Computed values

According to r2SCAN, Al on Zn's site next to In on Zn's site in zinc-blende ZnSe (F-43m) (charge 0, Cs symmetry, local vibrational mode: the 3rd highest of 3) has a proportion of the vibrational mode's kinetic energy localised on the aluminum of the defect of 0.67, a modal KE fraction (In neighbour, 2.73 Å from defect Al) of 0.07, a kinetic energy distribution (KED) fraction for one selenium atom 2.57 Å from the defect's aluminum of 0.03 and an angular deviation from ⟨111⟩ of the motion of the aluminum atom in the defect of 7 °. According to r2SCAN, a boron-on-gallium substitution complexed with an arsenic vacancy in zinc-blende gallium arsenide (charge +1, Cs symmetry, local vibrational mode: the 3rd highest of 3) has a proportion of the vibrational mode's kinetic energy localised on the boron of the defect of 0.92, a proportion of the vibrational mode's kinetic energy carried by an As neighbour 2.06 Å away from the B of the defect (greater share of 2 such neighbours) of 0.02, a fractional contribution to the mode's kinetic energy from the smaller contributor of 2 arsenic atoms 2.06 Å from the defect's boron of 0.02 and an angular deviation from ⟨111⟩ of the motion of the boron atom in the defect of 0 °. At the r2SCAN level, a nitrogen vacancy complexed with hydrogen in an interstitial position in wurtzite aluminum nitride (charge -1, C1 but nearly Cs symmetry, local vibrational mode: the 3rd highest of 3) shows a proportion of the vibrational mode's kinetic energy localised on the hydrogen of the defect of 0.91 and a vibration angle of the defect's H atom with respect to the c-axis of 12 °. According to r2SCAN, a boron-on-gallium substitution complexed with a manganese-on-gallium substitution in hexagonal gallium nitride (charge +1, C1 symmetry, local vibrational mode: the 7th highest of 10, mostly of atoms other than the defect's B, in a phonon gap) has a proportion of the vibrational mode's kinetic energy localised on the boron of the defect of 0.05 and a modal KE fraction (nearby N, 3rd highest value of 3) of 0.05. According to r2SCAN, a carbon-on-sulfur substitution complexed with a rhenium-on-molybdenum substitution in molybdenite (molybdenum disulfide) (P6_3/mmc) (2H polytype, at the measured lattice, charge -1, Cs symmetry, local vibrational mode: the highest of 3, mainly a stretch of Re-C) has a proportion of the vibrational mode's kinetic energy localised on the carbon of the defect of 0.94 and a vibration angle of the defect's C atom with respect to the c-axis of 57 °. According to r2SCAN, an indium-on-cadmium substitution complexed with a phosphorus-on-tellurium substitution in zinc-blende cadmium telluride (F-43m) (charge 0, C3v symmetry, local vibrational mode: the 2nd highest of 2, 2-fold degenerate) has a proportion of the vibrational mode's kinetic energy localised on the phosphorus of the defect of 0.89, a maximum kinetic energy distribution (KED) fraction among the 3 cadmium atoms 2.55 Å from the defect's phosphorus of 0.04, a mode KE fraction on one Cd at 2.55 Å from defect P (2nd highest of 3 values) of 0.04 and a squared amplitude of the normalised mass-weighted eigenvector on a Cd atom 2.55 Å from the defect P, 3rd largest of 3 such values of 0.04. According to r2SCAN, O on C's site next to P on Si's site in 4H-SiC (P63mc) (4H polytype, charge +2, Cs symmetry, local vibrational mode: the only one, mostly of atoms other than the defect's P and O, in a phonon gap) has a greater of the fractional contributions to the mode kinetic energy from the 2 C neighbours 1.79 Å away from the P of the defect of 0.28, a modal KE fraction (nearby C, higher value of 2) of 0.14, a mode kinetic energy fraction on the smaller contributor of 2 nearby C atoms of 0.10 and a squared amplitude of the normalised mass-weighted eigenvector on a C atom 1.79 Å from the defect P, smaller of 2 such values of 0.09. At the r2SCAN level, an aluminum-on-gallium substitution complexed with a silicon-on-gallium substitution in monoclinic gallium oxide (charge +1, at a 6-fold site of Ga and a 4-fold site of Ga, Cs symmetry, local vibrational mode: the 2nd highest of 4) shows a proportion of the vibrational mode's kinetic energy localised on the silicon of the defect of 0.40, a proportion of the vibrational mode's kinetic energy carried by an O neighbour 1.65 Å away from the Si of the defect (greater share of 2 such neighbours) of 0.28 and a fractional contribution to the mode's kinetic energy from the smaller contributor of 2 oxygen atoms 1.65 Å from the defect's silicon of 0.24. At the r2SCAN level, a silicon-on-hafnium substitution complexed with a tantalum-on-hafnium substitution in polar orthorhombic hafnium oxide (Pca2_1) (charge +1, C1 symmetry, local vibrational mode: the 2nd highest of 3, mainly a stretch of O-Si) (remark: the structure may be metastable in r2SCAN) shows a modal KE fraction (O neighbour, 1.65 Å from defect Si) of 0.47, a modal KE fraction (O neighbour, 1.67 Å from defect Si) of 0.26, a proportion of the vibrational mode's kinetic energy localised on the silicon of the defect of 0.15 and a modal KE fraction (O neighbour, 1.70 Å from defect Si) of 0.04. At the r2SCAN level, hydrogen in an interstitial position complexed with hydrogen in an interstitial position in cubic calcium fluoride (charge 0, D3d symmetry, local vibrational mode: the 3rd highest of 3, mainly a rattling of the whole H2 molecule) shows a KE(H)/KE(mode) for one of the defect's two H atoms of 0.46, a mode kinetic energy fraction on the second of the defect's two H atoms of 0.46 and an angle between ⟨111⟩ and the displacement of one of the two H atoms in the defect of 3 °. According to r2SCAN, a germanium vacancy complexed with hydrogen in an interstitial position in alpha-quartz germanium dioxide (P3_121) (charge -1, C1 symmetry, local vibrational mode: the highest of 5, mainly a stretch of O-H) has a proportion of the vibrational mode's kinetic energy localised on the hydrogen of the defect of 0.93, a modal KE fraction (O neighbour, 1.02 Å from defect H) of 0.06 and a vibration angle of the defect's H atom with respect to the c-axis of 85 °. At the r2SCAN level, a silicon-on-zirconium substitution complexed with a silicon-on-zirconium substitution in monoclinic zirconia (P2_1/c) (charge +1, C1 symmetry, local vibrational mode: the highest of 3, mainly a stretch of O-Si) shows a modal KE fraction (O neighbour, 1.64 Å from defect Si) of 0.49, an E_kin(atom)/E_kin(mode) for the defect Si closer to its nearest O of 0.33 and a modal KE fraction (O neighbour, 1.66 Å from defect Si) of 0.11. At the r2SCAN level, an oxygen-on-nitrogen substitution complexed with hydrogen in an interstitial position in h-boron nitride (P6_3/mmc) (at the measured lattice, charge 0, Cs symmetry, local vibrational mode: the only one, mainly a stretch of B-H) shows a proportion of the vibrational mode's kinetic energy localised on the hydrogen of the defect of 0.93, a kinetic energy distribution (KED) fraction for one boron atom 1.19 Å from the defect's hydrogen of 0.07 and a vibration angle of the defect's H atom with respect to the c-axis of 17 °. According to r2SCAN, an oxygen-on-phosphorus substitution complexed with hydrogen in an interstitial position in zinc-blende gallium phosphide (charge +2, Cs symmetry, local vibrational mode: the highest of 4, mainly a stretch of O-H) has a proportion of the vibrational mode's kinetic energy localised on the hydrogen of the defect of 0.94, a proportion of the vibrational mode's kinetic energy localised on the oxygen of the defect of 0.06 and an angular deviation from ⟨110⟩ of the motion of the hydrogen atom in the defect of 11 °. At the r2SCAN level, a germanium vacancy complexed with oxygen in an interstitial position in zinc-blende SiGe (an ordered alloy, charge 0, C2v symmetry, local vibrational mode: the 5th highest of 5, in a phonon gap) shows a squared amplitude of the normalised mass-weighted eigenvector on a Si atom 1.69 Å from the defect O, smaller of 2 such values of 0.02 and an angular deviation from ⟨100⟩ of the motion of the oxygen atom in the defect of 1 °. According to r2SCAN, a cadmium-on-indium substitution complexed with a phosphorus-on-indium antisite defect in zinc-blende indium phosphide (F-43m) (charge -1, C1 symmetry, local vibrational mode: the 9th highest of 10, in a phonon gap) has a proportion of the vibrational mode's kinetic energy localised on the phosphorus of the defect of 0.76, a fraction of the mode's kinetic energy on one P atom 2.26 Å from the defect P atom of 0.05, a fraction of the mode's kinetic energy on one P atom 2.28 Å from the defect P atom of 0.04, a fraction of the mode's kinetic energy on one P atom 2.23 Å from the defect P atom of 0.02 and an angular deviation from ⟨111⟩ of the motion of the phosphorus atom in the defect of 5 °. At the r2SCAN level, silicon at a substitutional site complexed with fluorine in an interstitial position in alpha-germanium (at the measured lattice, charge +1, C1 symmetry, local vibrational mode: the 4th highest of 4) shows a proportion of the vibrational mode's kinetic energy localised on the silicon of the defect of 0.44, a proportion of the vibrational mode's kinetic energy localised on the fluorine of the defect of 0.28, a kinetic energy distribution (KED) fraction for one germanium atom 1.99 Å from the defect's fluorine of 0.13, a greater of the fractional contributions to the mode kinetic energy from the 2 Ge neighbours 2.37 Å away from the Si of the defect of 0.06, a squared amplitude of the normalised mass-weighted eigenvector on a Ge atom 2.37 Å from the defect Si, smaller of 2 such values of 0.03 and an angular deviation from ⟨111⟩ of the motion of the silicon atom in the defect of 1 °. At the r2SCAN level, a nitrogen-on-oxygen substitution complexed with a silicon-on-yttrium substitution in cubic yttrium oxide (charge 0, C1 symmetry, local vibrational mode: the 2nd highest of 4, mainly a stretch of O-Si) shows a proportion of the vibrational mode's kinetic energy carried by an O neighbour 1.72 Å away from the Si of the defect (greater share of 2 such neighbours) of 0.47, a fractional contribution to the mode's kinetic energy from the smaller contributor of 2 oxygen atoms 1.72 Å from the defect's silicon of 0.23, a proportion of the vibrational mode's kinetic energy localised on the silicon of the defect of 0.18 and a proportion of the vibrational mode's kinetic energy localised on the nitrogen of the defect of 0.02. At the r2SCAN level, a carbon-on-arsenic substitution complexed with hydrogen in an interstitial position in cubic boron arsenide (charge 0, C3v symmetry, local vibrational mode: the 3rd highest of 9, shared by the defect's H and C, 2-fold degenerate) shows a proportion of the vibrational mode's kinetic energy localised on the hydrogen of the defect of 0.28, a proportion of the vibrational mode's kinetic energy localised on the carbon of the defect of 0.26, a maximum kinetic energy distribution (KED) fraction among the 3 boron atoms 1.70 Å from the defect's carbon of 0.14, a mode KE fraction on one B at 1.70 Å from defect C (2nd highest of 3 values) of 0.14 and a squared amplitude of the normalised mass-weighted eigenvector on a B atom 1.70 Å from the defect C, 3rd largest of 3 such values of 0.14. According to r2SCAN, a boron-on-magnesium substitution complexed with a scandium-on-magnesium substitution in periclase (magnesium oxide) (charge +2, Cs symmetry, local vibrational mode: the 2nd highest of 4) has a proportion of the vibrational mode's kinetic energy localised on the boron of the defect of 0.74, a fraction of the mode's kinetic energy on an O atom 1.41 Å from the defect's B (largest fraction among 3 such atoms) of 0.14, a fractional contribution to the mode's kinetic energy from the 2nd largest contributor of 3 oxygen atoms 1.41 Å from the defect's boron of 0.06, a fraction of the mode's kinetic energy on an O atom 1.41 Å from the defect's B (3rd largest fraction among 3 such atoms) of 0.03 and an angular deviation from ⟨111⟩ of the motion of the boron atom in the defect of 20 °. According to r2SCAN, N on O's site next to Si on Zn's site in wurtzite ZnO (P63mc) (charge +1, Cs symmetry, local vibrational mode: the 10th highest of 10, in a phonon gap) has a proportion of the vibrational mode's kinetic energy localised on the silicon of the defect of 0.17, a fraction of the mode's kinetic energy on an O atom 1.69 Å from the defect's Si (largest fraction among 3 such atoms) of 0.14, a fractional contribution to the mode's kinetic energy from the 2nd largest contributor of 3 oxygen atoms 1.69 Å from the defect's silicon of 0.13, a fraction of the mode's kinetic energy on an O atom 1.69 Å from the defect's Si (3rd largest fraction among 3 such atoms) of 0.10, a greater of the fractional contributions to the mode kinetic energy from the 2 Zn neighbours 1.99 Å away from the N of the defect of 0.09 and a squared amplitude of the normalised mass-weighted eigenvector on a Zn atom 1.99 Å from the defect N, smaller of 2 such values of 0.08. At the r2SCAN level, a nitrogen-on-oxygen substitution complexed with a zinc-on-indium substitution in cubic indium oxide (charge +4, C1 symmetry, local vibrational mode: the 3rd highest of 4 found about its light atoms) (remark: the defect has a further local mode, which wasn't calculated) shows a proportion of the vibrational mode's kinetic energy carried by an O neighbour 1.25 Å away from the N of the defect (greater share of 2 such neighbours) of 0.39, a fractional contribution to the mode's kinetic energy from the smaller contributor of 2 oxygen atoms 1.25 Å from the defect's nitrogen of 0.38, a proportion of the vibrational mode's kinetic energy localised on the nitrogen of the defect of 0.22 and an angular deviation from ⟨100⟩ of the motion of the nitrogen atom in the defect of 10 °. At the r2SCAN level, a phosphorus-on-selenium substitution complexed with a tungsten vacancy in 2H-tungsten diselenide (2H polytype, at the measured lattice, charge -2, C1 but nearly Cs symmetry, local vibrational mode: the highest of 2) (remark: the ground state's spin is unsure; may depend on the cell's size and k-points) shows a proportion of the vibrational mode's kinetic energy localised on the phosphorus of the defect of 0.82, a kinetic energy distribution (KED) fraction for one selenium atom 2.31 Å from the defect's phosphorus of 0.10, a kinetic energy distribution (KED) fraction for one tungsten atom 2.43 Å from the defect's phosphorus of 0.04, a kinetic energy distribution (KED) fraction for one tungsten atom 2.44 Å from the defect's phosphorus of 0.04 and a vibration angle of the defect's P atom with respect to the c-axis of 32 °. According to r2SCAN, a carbon-on-aluminum substitution complexed with a lanthanum-on-aluminum substitution in alpha-alumina (R-3c) (charge +2, C1 symmetry, local vibrational mode: the 3rd highest of 3, mostly of atoms other than the defect's C) has a proportion of the vibrational mode's kinetic energy carried by an O neighbour 1.29 Å away from the C of the defect (greater share of 2 such neighbours) of 0.34, a modal KE fraction (O neighbour, 1.30 Å from defect C) of 0.33 and a fractional contribution to the mode's kinetic energy from the smaller contributor of 2 oxygen atoms 1.29 Å from the defect's carbon of 0.32.